Computed values

crystal & case & method & remark & passivation reaction energy (negative if exothermic) exchanging atoms with H2 molecules (Fermi level at mid-gap of orthorhombic HfO2) [eV] \\
\hline
near-interface O vacancy complexed with 2 H atoms at o-HfO2(100)/a-SiO2 & 0.3 Å from interface 1, on the orthorhombic HfO2 side & r2SCAN & one site in one model; includes a wider rearrangement of the stack; not checked against measurements & -0.35 \\